* gaseous TaCl4(NC4H8), name: tetrachloro(pyrrolidino)tantalum: G0W0@ωB97X-D3(BJ)//ωB97X-D3(BJ) (remark: not checked against measurements) binding energy of occupied level 1 (counted from the highest, with levels of like energy grouped) 9.8 eV, binding energy of occupied level 2 (counted from the highest, with levels of like energy grouped) 10.6 eV, binding energy of occupied level 3 (counted from the highest, with levels of like energy grouped) 11.2 eV, binding energy of occupied level 4 (counted from the highest, with levels of like energy grouped) 11.8 eV, binding energy of occupied level 5 (counted from the highest, with levels of like energy grouped) 12.1 eV, binding energy of occupied level 6 (counted from the highest, with levels of like energy grouped) 12.1 eV